Relaxed structures from a DFT study of interstitial O near the interface of amorphous HfO2 on monolayer MoS2

They can include metastable forms and reference structures, such as a clean host or a free molecule. Learned potentials proposed many of the starting structures, and made any amorphous part.

A periodic cell (H16Hf92Mo32O193S64, charge -1, net moment 1 μB), relaxed in HSE06+D3(BJ):
397
Lattice="12.6898 10.9897 0 -12.6898 10.9897 0 0 0 19.6023" pbc="T T T"
O 0.178 4.341 0.103
S -3.306 4.157 1.518
S -4.915 6.927 1.51
S -1.698 6.916 1.499
S 1.494 6.943 1.54
S 7.775 6.917 1.52
S -9.646 9.698 1.542
S -3.307 9.697 1.523
S -0.106 9.687 1.504
S 3.058 9.7 1.544
S 9.374 9.677 1.507
S -4.92 12.425 1.528
S -1.717 12.431 1.545
S 1.45 12.427 1.546
S 7.75 12.422 1.511
S 10.954 12.443 1.542
S -3.302 15.153 1.534
S -0.128 15.159 1.535
S 6.172 15.175 1.528
S -1.719 17.898 1.498
S 1.453 17.919 1.529
S -0.119 20.686 1.496
S 1.461 1.448 1.551
S -0.011 4.23 1.574
S 3.068 4.191 1.588
S 4.614 6.952 1.585
S -6.501 9.693 1.557
S 6.193 9.683 1.557
S -8.083 12.437 1.566
S 4.595 12.438 1.553
S -6.49 15.17 1.552
S 3.021 15.175 1.57
S 4.591 17.944 1.572
Mo -1.612 3.347 3.033
Mo -3.312 6.014 3.026
Mo -1.703 8.754 3.022
Mo 9.321 11.48 3.045
Mo 7.751 14.243 3.044
Mo -3.316 16.999 3.045
Mo -1.71 19.745 3.016
Mo -0.14 0.518 3.06
Mo 1.496 3.272 3.122
Mo -6.492 6.017 3.067
Mo -0.093 6.049 3.076
Mo 3.055 6.027 3.114
Mo 6.214 6.016 3.087
Mo 7.79 8.746 3.054
Mo -8.076 8.775 3.096
Mo -4.905 8.756 3.051
Mo 1.471 8.771 3.063
Mo 4.626 8.777 3.103
Mo -9.667 11.515 3.1
Mo -6.491 11.513 3.091
Mo -3.323 11.515 3.058
Mo -0.137 11.498 3.071
Mo 3.024 11.52 3.095
Mo 6.188 11.513 3.08
Mo -8.052 14.263 3.114
Mo -4.895 14.256 3.067
Mo -1.719 14.261 3.082
Mo 1.44 14.253 3.097
Mo 4.61 14.269 3.093
Mo -0.136 17 3.056
Mo 3.022 17.01 3.094
Mo 1.447 19.753 3.054
S -3.297 9.648 4.544
S 9.392 9.642 4.549
S 1.413 1.408 4.622
S -3.298 4.178 4.554
S -0.086 4.235 4.637
S -4.884 6.924 4.581
S -1.748 6.933 4.56
S 4.646 6.944 4.641
S 7.81 6.932 4.601
S 1.474 6.964 4.632
S -9.676 9.672 4.621
S -6.47 9.672 4.625
S -0.13 9.652 4.574
S 3.03 9.688 4.628
S 6.227 9.681 4.624
S -8.073 12.421 4.642
S -4.899 12.429 4.61
S -1.748 12.412 4.605
S 1.419 12.411 4.617
S 4.612 12.434 4.629
S 7.774 12.438 4.593
S 10.917 12.452 4.564
S -6.453 15.179 4.627
S -3.311 15.183 4.604
S -0.144 15.19 4.616
S 3.031 15.18 4.639
S 6.214 15.184 4.607
S -1.736 17.924 4.558
S 1.433 17.931 4.61
S 4.624 17.923 4.622
S -0.142 20.655 4.565
S 3.076 4.2 4.667
H -3.628 10.113 6.669
H 9.04 10.113 6.654
H -1.384 7.432 6.892
H -1.388 18.443 6.901
H -3.695 3.416 7.129
H -3.676 14.393 7.136
O -10.209 13.037 7.245
O 2.473 13.031 7.231
O -0.821 10.657 7.258
O 11.875 10.665 7.253
O -3.559 10.789 7.347
O 9.126 10.785 7.334
O -0.646 13.564 7.345
O -0.643 2.577 7.356
O -0.545 7.516 7.353
H -6.406 16.423 7.441
H 6.289 16.431 7.423
O -0.544 18.52 7.353
O -5.975 6.302 7.545
Hf -1.98 12.185 7.543
Hf 10.706 12.19 7.504
O 1.577 4.766 7.631
O 6.713 6.295 7.552
O 3.616 6.616 7.65
O 1.574 15.76 7.616
O 3.615 17.614 7.639
O -8.405 9.802 7.828
O 4.278 9.803 7.821
O -7.38 14.871 7.806
O 5.306 14.876 7.795
O -3.746 13.804 7.9
O 8.928 13.813 7.891
O -10.805 9.788 7.957
O 1.877 9.784 7.953
Hf 3.575 4.726 8.292
O -1.7 5.011 8.348
Hf -9.615 11.511 8.324
Hf 3.069 11.509 8.316
O -7.539 12.078 8.261
O 5.144 12.082 8.256
Hf 1.024 13.853 8.339
Hf 3.575 15.725 8.278
O -1.701 16.008 8.332
Hf 1.024 2.86 8.35
Hf -0.056 9.289 8.398
Hf -0.051 20.293 8.4
O -5.146 8.981 8.488
O 7.537 8.986 8.477
Hf 0.078 5.825 8.571
Hf -9.462 8.23 8.628
Hf 3.222 8.23 8.623
Hf 0.078 16.821 8.561
Hf -6.121 13.579 8.663
Hf 6.567 13.586 8.651
Hf -6.731 10.218 8.844
Hf 5.952 10.222 8.839
O 1.264 7.526 9.062
O 1.268 18.518 9.061
O -5.211 11.66 9.248
O 7.471 11.663 9.238
O 1.038 1.118 9.308
Hf -5.506 7.048 9.256
Hf 7.182 7.06 9.255
O 1.032 12.11 9.296
O -3.607 6.425 9.441
O -2.003 8.841 9.404
Hf -3.606 10.058 9.404
Hf 9.083 10.064 9.384
O -2.244 11.705 9.438
O 10.433 11.718 9.408
O -3.61 17.419 9.429
O -2.004 19.839 9.4
O 2.942 3.212 9.605
Hf -3.094 4.401 9.608
O -7.412 8.081 9.565
O 5.276 8.09 9.561
O 2.94 14.206 9.585
O -5.216 15.356 9.566
Hf -3.092 15.398 9.598
O 7.467 15.371 9.56
O 0.534 4.257 9.892
O 0.529 15.251 9.879
O 3.691 5.534 10.18
O 3.695 16.53 10.17
O -9.538 11.168 10.327
O 3.145 11.165 10.32
O 0.417 9.713 10.351
O -0.505 17.541 10.443
O 0.424 20.709 10.354
O -0.5 6.546 10.456
O -6.754 13.519 10.526
O 5.936 13.524 10.517
O -1.6 3.193 10.597
O -1.609 14.184 10.585
O 3.037 8.293 10.741
O 3.042 19.28 10.749
O 8.429 8.536 10.843
O -6.916 10.561 10.777
O 5.769 10.566 10.774
Hf -2.486 7.349 10.937
O -4.251 8.539 10.855
Hf -2.491 18.344 10.928
O -4.161 13.619 11.038
O 8.537 13.626 11.012
O -6.219 6.213 11.074
O 6.465 6.207 11.068
Hf 0.86 7.953 11.179
Hf -11.531 11.522 11.203
Hf 1.151 11.511 11.187
Hf 0.855 18.946 11.171
Hf 4.596 6.983 11.281
O -3.832 10.926 11.313
O 8.858 10.923 11.296
Hf 10.291 12.544 11.304
Hf -2.404 12.555 11.323
Hf 4.601 17.966 11.29
O -2.438 5.344 11.377
Hf -5.607 12.045 11.435
Hf 7.09 12.048 11.418
O -2.442 16.337 11.364
Hf 2.941 3.986 11.477
Hf 2.946 14.976 11.459
Hf -0.501 4.669 11.64
Hf -5.857 15.137 11.561
Hf 6.835 15.141 11.554
Hf -0.504 15.666 11.629
Hf -8.665 10.191 11.859
Hf 4.021 10.193 11.859
O 1.493 5.395 11.98
O 1.501 16.388 11.962
O 1.788 2.298 12.126
O -1.06 8.259 12.127
O 1.787 13.284 12.093
O -1.065 19.25 12.117
O -0.663 0.759 12.183
O -0.658 11.756 12.192
O -7.811 15.192 12.305
O 4.883 15.223 12.29
O -7.483 8.595 12.486
O 5.186 8.59 12.497
O -10.629 10.239 12.487
O 2.053 10.232 12.478
Hf -4.43 9.299 12.766
Hf 8.25 9.291 12.757
O -4.508 4.678 13.032
O -3.415 7.399 12.992
O 1.515 7.872 13.028
O -8.139 11.614 13.039
O 4.532 11.617 13.043
O 6.854 13.414 13.03
O -4.503 15.662 13.034
O -3.422 18.384 12.983
O 1.511 18.866 13.02
O 3.743 6.514 13.098
O -5.839 13.413 13.052
O 3.758 17.524 13.133
O -5.563 10.873 13.186
O 7.122 10.872 13.167
O -2.886 12.682 13.302
O 9.797 12.674 13.28
O -0.365 3.597 13.387
O -0.386 14.569 13.357
O -2.738 9.833 13.521
O 9.943 9.82 13.513
O -0.502 17.138 13.635
O 2.774 4.032 13.716
O -0.489 6.163 13.673
O 2.784 15.009 13.681
Hf 1.768 6.061 13.998
Hf 1.785 17.059 13.976
Hf -1.639 18.933 14.048
Hf -1.638 7.95 14.057
Hf -1.508 11.35 14.133
Hf 11.169 11.343 14.125
Hf 1.317 13.586 14.133
Hf 1.319 2.604 14.185
O 6.022 5.946 14.174
O -6.664 5.959 14.192
Hf -7.666 7.744 14.331
Hf 4.98 7.708 14.332
Hf -4.157 14.008 14.284
Hf 8.54 14.007 14.273
Hf 4.639 4.465 14.445
Hf -4.628 6.288 14.4
O -5.506 8.316 14.39
O 7.17 8.312 14.379
Hf 1.597 9.448 14.378
Hf 5.899 11.885 14.437
Hf 4.641 15.465 14.441
Hf -4.639 17.279 14.392
Hf 1.601 20.436 14.379
O -0.438 9.594 14.53
Hf -6.796 11.884 14.454
O -0.434 20.578 14.513
O -10.97 11.525 14.677
O 1.691 11.525 14.658
O -9.134 9.093 14.833
O 3.548 9.097 14.834
O -2.679 6.191 15.138
O -7.932 13.482 15.143
O 4.788 13.496 15.129
O -2.693 17.161 15.122
Hf -1.11 4.781 15.183
Hf -1.12 15.771 15.156
O -0.26 1.726 15.323
O -0.248 12.754 15.338
O 0.937 15.547 15.307
O -2.498 3.269 15.418
O 0.943 4.563 15.383
O 3.477 5.905 15.434
O 1.327 7.543 15.37
O -2.504 14.268 15.449
O 1.349 18.519 15.361
O -4.867 4.537 15.506
O -5.173 12.786 15.542
O 7.522 12.784 15.528
O -4.887 15.524 15.507
O 3.437 16.824 15.464
O -6.985 10.302 15.666
O 5.696 10.323 15.666
O -2.5 11.527 15.806
O 10.162 11.514 15.79
O -2.738 8.714 15.878
O 9.956 8.697 15.865
O 2.256 13.577 16.095
O 2.213 2.59 16.171
O -7.448 7.808 16.359
O 5.239 7.818 16.35
O -0.7 17.521 16.401
O -0.7 6.515 16.475
O -4.842 6.94 16.474
O 7.84 6.937 16.465
Hf -5.623 8.902 16.59
Hf 7.053 8.898 16.564
O -11.047 9.654 16.634
O 1.64 9.681 16.632
O -7.425 15.5 16.584
O 5.288 15.502 16.585
Hf -11.423 11.687 16.714
Hf 1.275 11.711 16.704
Hf -8.802 9.503 16.844
Hf 3.892 9.519 16.84
Hf -1.477 2.054 17.014
Hf -1.468 13.078 17.027
O -0.893 4.038 17.131
Hf -2.509 7.121 17.118
O 8.064 10.515 17.143
Hf -8.492 13.443 17.104
Hf 4.23 13.444 17.087
O -0.855 15.069 17.141
Hf -2.509 18.095 17.103
Hf 0.827 7.734 17.244
O -4.615 10.531 17.158
Hf 0.821 18.704 17.234
Hf -5.479 5.067 17.324
Hf -2.429 10.191 17.349
Hf 10.244 10.174 17.34
O -9.362 11.504 17.303
O 3.331 11.525 17.293
Hf 1.22 14.97 17.278
Hf -5.503 16.065 17.321
Hf 1.153 3.976 17.426
Hf 3.781 5.989 17.43
O -0.621 11.124 17.404
O 12.053 11.062 17.363
Hf 3.803 16.97 17.437
Hf -4.958 12.546 17.511
Hf 7.742 12.533 17.497
O 1.662 5.947 17.8
O 3.066 7.931 17.797
O 1.628 16.904 17.837
O 3.062 18.892 17.795
O -1.079 8.481 17.927
O -6.905 12.565 17.91
O 5.797 12.568 17.909
O -1.072 19.416 17.934
O 0.484 2.136 17.994
O 0.545 13.203 17.999
O 3.244 14.984 18.028
O 3.238 4.002 18.056
O -7.048 9.446 18.14
O 5.644 9.438 18.135
O -4.884 14.431 18.134
O 7.836 14.416 18.114
O -3.526 5.666 18.224
O 8.977 8.508 18.243
O 9.735 12.23 18.172
O -2.952 12.274 18.179
O -3.534 16.646 18.212
O -3.724 8.523 18.255
O 5.651 6.083 18.503
H -6.867 10.315 18.517
H 5.839 10.295 18.53
O 5.666 17.056 18.507
H -3.173 15.867 18.64
H -3.147 4.902 18.667
H 5.805 6.858 19.048
H -6.871 6.812 19.091
H -3.849 8.375 19.193
H 8.874 8.386 19.188

A periodic cell (H16Hf92Mo32O193S64, charge -2), relaxed in HSE06+D3(BJ):
397
Lattice="12.6898 10.9897 0 -12.6898 10.9897 0 0 0 19.6023" pbc="T T T"
S 1.222 1.322 1.534
S -3.536 4.065 1.519
S -0.356 4.061 1.524
S -5.13 6.822 1.513
S -1.944 6.812 1.502
S 1.233 6.817 1.523
S 7.563 6.821 1.533
S -9.873 9.579 1.526
S -3.531 9.596 1.546
S -0.344 9.582 1.516
S 2.82 9.579 1.537
S 9.143 9.572 1.546
S -8.303 12.316 1.541
S -5.124 12.317 1.537
S 4.387 12.316 1.541
S 7.554 12.316 1.527
S 10.739 12.323 1.537
S -0.353 15.05 1.545
S -6.714 15.055 1.538
S -3.522 15.051 1.549
S 5.969 15.058 1.528
S -1.944 17.798 1.516
S 1.227 17.805 1.523
S 4.378 17.818 1.542
S -0.353 20.566 1.506
S 2.803 4.062 1.552
S 4.379 6.83 1.557
S -6.716 9.578 1.551
S 5.972 9.568 1.55
S -1.935 12.324 1.572
S 1.225 12.311 1.554
S 2.799 15.05 1.557
Mo -3.541 5.905 3.042
Mo -1.931 8.645 3.04
Mo -1.935 19.634 3.041
Mo -0.363 0.402 3.066
Mo 1.218 3.148 3.084
Mo -1.948 3.167 3.071
Mo -6.712 5.906 3.057
Mo -0.359 5.902 3.05
Mo 2.805 5.898 3.077
Mo 5.98 5.902 3.071
Mo -5.13 8.647 3.059
Mo 1.23 8.647 3.058
Mo 7.555 8.645 3.074
Mo -8.298 8.656 3.076
Mo 4.393 8.656 3.088
Mo -9.888 11.4 3.08
Mo -6.714 11.403 3.081
Mo -3.542 11.41 3.085
Mo -0.353 11.388 3.091
Mo 2.806 11.4 3.091
Mo 5.977 11.4 3.079
Mo 9.142 11.407 3.062
Mo -8.296 14.143 3.082
Mo -5.124 14.148 3.072
Mo 1.223 14.139 3.101
Mo 4.396 14.147 3.081
Mo -1.939 14.158 3.099
Mo 7.562 14.151 3.059
Mo -3.538 16.896 3.062
Mo -0.356 16.894 3.064
Mo 2.808 16.893 3.074
Mo 1.227 19.64 3.05
S 1.205 1.31 4.611
S -3.543 4.087 4.596
S -0.364 4.091 4.603
S 2.812 4.07 4.621
S -5.12 6.818 4.587
S -1.956 6.814 4.572
S 1.222 6.816 4.602
S 4.397 6.814 4.613
S 7.567 6.818 4.605
S -3.528 9.537 4.567
S -0.351 9.536 4.586
S 9.162 9.549 4.566
S -9.89 9.56 4.608
S -6.706 9.563 4.617
S 2.801 9.559 4.62
S 5.983 9.568 4.627
S -8.301 12.312 4.621
S -5.135 12.323 4.619
S -1.956 12.313 4.627
S 1.218 12.3 4.63
S 4.398 12.316 4.622
S 7.561 12.325 4.606
S 10.727 12.316 4.602
S -6.707 15.065 4.609
S -3.543 15.077 4.615
S -0.353 15.087 4.624
S 2.822 15.068 4.626
S 5.988 15.073 4.601
S -1.952 17.813 4.584
S 1.229 17.816 4.602
S 4.402 17.809 4.604
S -0.353 20.539 4.575
H -3.652 10.127 6.676
H 9.047 10.123 6.688
H -1.439 7.476 6.977
H -1.442 18.418 6.99
H -3.656 14.413 7.149
H -3.639 3.417 7.151
O -10.219 13.019 7.191
O 2.484 13.022 7.223
O -0.615 2.583 7.318
O -0.556 7.553 7.345
O -0.768 10.684 7.265
O 11.91 10.674 7.251
O -3.517 10.799 7.347
O -0.613 13.573 7.34
O 9.172 10.799 7.357
O -0.561 18.51 7.359
Hf -1.948 12.195 7.548
H 6.321 16.431 7.479
H -6.37 16.457 7.487
O 1.613 4.799 7.597
O -5.958 6.317 7.566
O 6.731 6.338 7.594
Hf 10.741 12.194 7.551
O 1.599 15.771 7.619
O 3.63 17.642 7.62
O 3.646 6.673 7.654
O -8.389 9.833 7.807
O -7.35 14.907 7.799
O 5.344 14.896 7.819
O 4.315 9.838 7.864
O -3.727 13.816 7.907
O 8.982 13.808 7.908
O -10.793 9.803 7.951
O 1.916 9.82 7.992
Hf 1.056 2.889 8.315
Hf 3.615 4.783 8.291
O -1.68 5.032 8.333
Hf -9.605 11.528 8.309
O -7.521 12.109 8.259
O 5.178 12.109 8.286
Hf 1.057 13.863 8.34
Hf 3.61 15.753 8.278
Hf -0.021 9.311 8.418
Hf 3.109 11.541 8.36
O -1.671 16.007 8.357
Hf -0.043 20.289 8.405
Hf 0.099 5.851 8.547
O -5.128 9.02 8.477
O 7.563 9.023 8.512
Hf -9.447 8.259 8.615
Hf 0.106 16.829 8.581
Hf 3.259 8.266 8.667
Hf -6.099 13.607 8.667
Hf 6.611 13.589 8.691
Hf -6.721 10.246 8.85
Hf 5.981 10.257 8.906
O 1.284 7.552 9.038
O 1.281 18.537 9.045
O -5.189 11.686 9.246
O 1.061 1.16 9.299
Hf -5.474 7.092 9.264
Hf 7.213 7.102 9.299
O 7.517 11.684 9.257
O 1.083 12.136 9.325
O -1.976 8.873 9.41
Hf -3.582 10.08 9.409
Hf 9.102 10.092 9.43
O -2.209 11.722 9.442
O 10.496 11.71 9.445
O -1.979 19.856 9.409
O -3.584 6.452 9.451
O -3.58 17.44 9.463
O 2.973 3.246 9.555
Hf -3.064 4.424 9.624
O -7.398 8.137 9.551
O 5.31 8.136 9.613
O 2.981 14.225 9.572
O -5.188 15.384 9.57
Hf -3.066 15.413 9.631
O 7.503 15.38 9.564
O 0.57 4.297 9.856
O 0.584 15.265 9.906
O 3.681 16.578 10.148
O 3.773 5.561 10.175
O -9.52 11.181 10.31
O 0.451 20.726 10.345
O -0.485 6.58 10.427
O 0.462 9.73 10.371
O 3.213 11.206 10.37
O 5.976 13.533 10.543
O -6.726 13.552 10.531
O -0.478 17.561 10.454
O -1.552 3.214 10.578
O -1.561 14.201 10.605
O 3.048 19.313 10.732
O 3.05 8.263 10.765
O -4.235 8.569 10.848
O -6.89 10.597 10.784
O 5.837 10.625 10.839
O 8.476 8.573 10.882
O -6.218 6.254 11.042
Hf -2.456 7.376 10.961
O -4.105 13.643 11.022
O 8.595 13.658 11.019
Hf -2.451 18.372 10.958
O 6.512 6.255 11.096
Hf 0.88 7.952 11.179
Hf -11.517 11.538 11.191
Hf 1.21 11.517 11.213
Hf 0.889 18.963 11.181
Hf -8.082 7.016 11.274
Hf 4.626 7.013 11.346
O -3.794 10.951 11.315
O 8.891 10.962 11.331
Hf -2.35 12.564 11.332
Hf 10.34 12.576 11.319
Hf 3.008 4.009 11.448
O -2.397 5.363 11.374
Hf -5.565 12.078 11.431
Hf 2.937 15.023 11.44
O -2.405 16.356 11.389
Hf 7.128 12.104 11.53
Hf -0.448 4.707 11.618
Hf -5.818 15.177 11.563
Hf 6.843 15.178 11.555
Hf -0.476 15.684 11.655
O 1.579 5.447 11.93
Hf -8.645 10.235 11.863
Hf 4.117 10.298 11.963
O 1.502 16.453 11.963
O 1.866 2.304 12.069
O -1.043 8.289 12.139
O 1.831 13.304 12.107
O -1.01 19.294 12.122
O -0.613 0.796 12.235
O -0.608 11.764 12.21
O 4.871 15.252 12.236
O 4.94 4.308 12.285
O -7.513 8.62 12.495
O 5.252 8.656 12.489
O -10.607 10.278 12.489
O 2.129 10.274 12.515
Hf -4.398 9.329 12.768
Hf 8.327 9.352 12.811
O -4.496 4.788 12.983
O -3.401 7.44 12.986
O 1.534 7.906 13.018
O -8.12 11.66 13.039
O -5.791 13.447 13.036
O 6.916 13.522 13.025
O -4.458 15.687 13.027
O -3.324 18.426 13.003
O 1.527 18.916 13.041
O 3.739 17.539 13.072
O 3.831 6.601 13.216
O -5.537 10.907 13.173
O 4.74 11.602 13.19
O -0.276 3.59 13.296
O 7.248 10.942 13.294
O -2.836 12.692 13.306
O 9.829 12.695 13.276
O -0.333 14.59 13.379
O -0.479 6.171 13.549
O -2.71 9.853 13.542
O 2.867 4.04 13.635
O 10.012 9.897 13.563
O 2.779 15.059 13.672
O -0.454 17.158 13.691
Hf 1.871 6.105 13.967
Hf 1.781 17.098 13.983
Hf 1.409 2.628 14.11
O -6.671 5.983 14.124
Hf -1.628 7.943 14.104
Hf 1.36 13.596 14.149
Hf -1.566 18.983 14.072
O 6.076 6.04 14.219
Hf -1.47 11.352 14.153
Hf 11.182 11.453 14.184
Hf 8.614 14.126 14.215
Hf -7.712 7.731 14.33
Hf -4.103 14.021 14.284
Hf -4.648 6.336 14.388
Hf 5.146 7.899 14.381
O 7.297 8.295 14.381
O -5.525 8.361 14.355
Hf 1.612 9.451 14.381
Hf -6.762 11.924 14.443
Hf 4.648 15.489 14.391
Hf -4.56 17.286 14.391
Hf 1.613 20.496 14.395
Hf 4.701 4.551 14.458
O -0.405 20.69 14.547
O -0.422 9.588 14.577
O 1.734 11.528 14.678
O -10.899 11.56 14.69
Hf 6.072 11.824 14.732
O 3.505 9.02 14.866
O -9.131 9.122 14.852
O 4.833 13.512 15.028
Hf -1.043 4.858 15.079
O -2.708 6.178 15.077
O -7.825 13.552 15.13
O 1.013 4.592 15.228
Hf -1.072 15.767 15.227
O -2.62 17.155 15.151
O -0.151 1.816 15.322
O -2.359 3.376 15.257
O 0.993 15.553 15.349
O 1.382 7.524 15.36
O -0.196 12.758 15.355
O 7.74 12.862 15.446
O 3.471 16.969 15.397
O 1.277 18.575 15.375
O -4.87 4.559 15.499
O 3.404 5.738 15.523
O 5.642 9.948 15.452
O -5.103 12.774 15.523
O -2.456 14.261 15.469
O -4.831 15.523 15.493
O -6.969 10.367 15.676
O -2.455 11.511 15.829
O -2.594 19.653 15.83
O -2.785 8.695 15.886
O 10.245 11.734 15.94
O 2.36 2.635 16.075
O 2.355 13.583 16.095
O -0.758 6.682 16.26
O -7.431 7.852 16.346
O -4.864 6.983 16.422
O 5.209 7.666 16.436
O 7.931 6.914 16.463
Hf -5.6 8.926 16.54
O 5.214 15.54 16.471
Hf 7.123 8.867 16.599
O 1.643 9.659 16.648
O 8.074 10.517 16.55
O -7.326 15.537 16.588
O -0.663 17.456 16.556
O -11.031 9.719 16.664
Hf 1.337 11.695 16.724
Hf -11.344 11.763 16.725
Hf -8.774 9.546 16.848
Hf 3.9 9.485 16.854
Hf -1.322 2.236 17.01
O -0.711 4.198 17.042
Hf 4.349 13.468 16.97
Hf -2.641 6.99 17.111
O 5.906 12.167 17.101
Hf -1.414 13.033 17.057
Hf -8.391 13.512 17.09
Hf -2.47 18.117 17.123
Hf 1.345 4.071 17.212
Hf 0.77 7.743 17.21
O -4.57 10.517 17.2
O -0.788 15.01 17.183
Hf -2.393 10.111 17.343
Hf 10.323 10.201 17.343
O 3.365 11.511 17.297
O -9.308 11.565 17.314
Hf 1.3 14.945 17.305
Hf -5.421 16.061 17.322
Hf 0.86 18.718 17.267
Hf -5.446 5.001 17.368
Hf 3.894 6.085 17.435
O -0.58 11.089 17.423
Hf 7.991 12.487 17.441
Hf 3.834 16.979 17.394
O 12.108 11.249 17.496
Hf -4.885 12.54 17.493
O 1.626 5.992 17.823
O 1.697 16.902 17.83
O 3.077 18.922 17.779
O -3.039 2.82 17.92
O 3.105 7.956 17.881
O -6.833 12.606 17.913
O 0.652 2.331 17.982
H -3.167 3.8 18.005
O 3.327 4.065 18.043
O -3.558 5.439 18.026
O -1.11 8.416 17.959
O 5.711 9.633 18.043
H 5.835 10.606 18.008
O 0.634 13.168 18.022
O 3.323 14.984 18.025
O -1.047 19.467 17.966
O 8.883 8.582 18.144
O -7.016 9.459 18.133
O 7.106 14.22 18.144
O -4.786 14.426 18.12
O -2.909 12.267 18.205
O -3.738 8.448 18.259
O -3.473 16.665 18.259
O -6.994 6.095 18.468
H -6.812 10.324 18.505
O 5.753 6.03 18.562
O 9.312 11.358 18.563
H -3.099 15.867 18.639
H -6.812 6.939 18.885
H 8.796 8.777 19.082
H 5.954 6.716 19.2
H -3.865 8.337 19.201
